When Sn in R-3 is calculated with revTPSS (remark: doubtful: it includes the strain energy of another functional's geometry), the energy difference ΔE relative to the diamond-type (A4) structure is 15.97 meV atom⁻¹.